When Sc2Al3B3N8 (space group Pm) (at 8 GPa) is calculated with r2SCAN, the harmonic mean of the directional hole effective masses is 1.327 m_0.
We ran GFN1-xTB (tight binding) on GeSi₅N₈ (space group #6) and found that its harmonic mean of the directional hole effective masses is 1.848 m_0.
When Si₂As₂O (space group #36) (-2.25% biaxial strain in (100), no Poisson relaxation) is calculated with PBEsol, the harmonic mean of the directional hole effective masses is 0.512 m_0, the strain energy is 4.041 meV per atom and the avg. in-plane stress (+ = tension) is -1.421 GPa.
We ran optB88-vdW on BaCaTi₂O₆ (space group #225) ((111) in-plane biaxial strain of -1.5%) (remark: doubtful: the result may have an error that comes from the set-up or the analysis) and found that its harmonic mean of the directional hole effective masses is 1.141 m_0.
When GeSi2O6 (space group C2) (-1% biaxial strain in the (001) plane) is calculated with mBJ (remark: doubtful), the harmonic mean of the directional hole effective masses is 4.195 m_0.
We ran vdW-DF-C09 on S (space group #154) and found that its harmonic mean of the directional hole effective masses is 1.506 m_0.
We ran PBEsol on In₂Ga₃AlP₆ (space group #8) ((100) in-plane biaxial strain of +1.6%) and found that its harmonic mean of the directional hole effective masses is 0.244 m_0, its strain energy is 5.255 meV per atom and its avg. in-plane stress (+ = tension) is 2.442 GPa.
We ran SCAN on Ag₃Cl₂Br (space group #71) (remark: doubtful) and found that its harmonic mean of the directional hole effective masses is 0.704 m_0.